Simulation summary

Calculations on ordered Ba$_{0.5}$Sr$_{0.25}$Ca$_{0.25}$SnO$_{3}$ [No. 139] with GGA-PBEsol (remark: doubtful: it includes the strain energy of another functional's geometry) yield a formation enthalpy of -2.26 eV atom⁻¹.

Calculations on C40 Si$_{2}$Ta [No. 180] with LDA (remark: doubtful: it includes the strain energy of another functional's geometry) yield a formation enthalpy of -0.57 eV atom⁻¹. As measured, it has a formation enthalpy of -0.4 eV/atom (C40, 298 K).

Calculations on ordered W$_{0.5}$Mo$_{0.5}$S$_{2}$ [No. 12] with GGA-PBE (remark: doubtful: it includes the strain energy of another functional's geometry) yield a formation enthalpy of -0.88 eV atom⁻¹.

Calculations on IrPtSi$_{2}$ [No. 11] with GGA-PBEsol yield a formation enthalpy of -0.79 eV atom⁻¹.

With r²SCAN, we obtain for Ta3Nb4VC6N2 [Cm] a formation enthalpy of -0.52 eV atom⁻¹.

Calculations on CdSnTe$_{3}$ [No. 160] with r²SCAN (remark: doubtful: it includes the strain energy of another functional's geometry) yield a formation enthalpy of -0.21 eV atom⁻¹.

Calculations on B$_{4}$CoFe$_{2}$Ni [No. 6] with GGA-PBE (remark: doubtful: it includes the strain energy of another functional's geometry) yield a formation enthalpy of -0.33 eV atom⁻¹.

Calculations on ordered Hg$_{0.4}$Zn$_{0.6}$S$_{0.8}$Se$_{0.2}$ [No. 160] with GGA-PBEsol yield a formation enthalpy of -0.51 eV atom⁻¹.

With GGA-PBEsol, we obtain for SrZrO3 [Imma] a formation enthalpy of -3.41 eV atom⁻¹. Experiment gives SrZrO3 (Pnma) a formation enthalpy of -1767.3 kJ/mol (298 K).

With rSCAN, we obtain for AgAl$_{2}$CuS$_{4}$ [No. 82] (remark: doubtful: it includes the strain energy of another functional's geometry) a formation enthalpy of -0.95 eV atom⁻¹.

With PET-OMAD-S (machine-learned potential), we obtain for Nb3VC2 [P3m1] a formation enthalpy of -0.50 eV atom⁻¹.

With MACE-MPA-0 (machine-learned potential), we obtain for Pd2SeO [Fmmm] a formation enthalpy of -0.29 eV atom⁻¹.

With GGA-PBE, we obtain for trigonal LiNbO$_{3}$ a formation enthalpy of -2.59 eV atom⁻¹. When it is measured, the formation enthalpy is -1338 kJ/mol.

Calculations on ordered Rb$_{0.5}$K$_{1.5}$HgO$_{2}$ [No. 38] with GGA-PBEsol yield a formation enthalpy of -1.10 eV atom⁻¹.

Calculations on ordered Mg$_{0.75}$Zn$_{0.25}$O [No. 47] with MACE-MPA-0 (machine-learned potential) yield a formation enthalpy of -2.49 eV atom⁻¹.

With GGA-PBEsol, we obtain for Mg$_{5}$O$_{6}$Zn [No. 157] a formation enthalpy of -2.51 eV atom⁻¹.

With GGA-PBE, we obtain for ordered Hf$_{0.75}$Ti$_{0.25}$O$_{2}$ [No. 71] (remark: doubtful: it includes the strain energy of another functional's geometry) a formation enthalpy of -3.43 eV atom⁻¹.

With PET-OMAD-S (machine-learned potential), we obtain for S$_{2}$Se$_{2}$SnZr [No. 10] (remark: doubtful: it includes the strain energy of another functional's geometry) a formation enthalpy of -0.88 eV atom⁻¹.

With MACE-MPA-0 (machine-learned potential), we obtain for YLuTaNbO8 [P2] a formation enthalpy of -3.36 eV atom⁻¹.

Calculations on ordered Cd$_{0.6}$Zn$_{0.4}$S$_{0.6}$Te$_{0.3}$Se$_{0.1}$ [No. 1] with GGA-PBE (remark: doubtful: it includes the strain energy of another functional's geometry) yield a formation enthalpy of -0.54 eV atom⁻¹.

With GGA-PBE, we obtain for ordered Li$_{3}$SbSe$_{2.5}$S$_{0.5}$ [No. 1] a formation enthalpy of -0.90 eV atom⁻¹.

With PET-MAD-S 1.6+D3(BJ) (machine-learned potential), we obtain for ordered WS$_{0.5}$Se$_{1.5}$ [No. 12] a formation enthalpy of -0.72 eV atom⁻¹.

With GGA-PBE, we obtain for TiNi2Al3 [P-3m1] a formation enthalpy of -0.31 eV atom⁻¹.

With GGA-PBEsol, we obtain for GaB3Sb3P [R3m] a formation enthalpy of 0.30 eV atom⁻¹.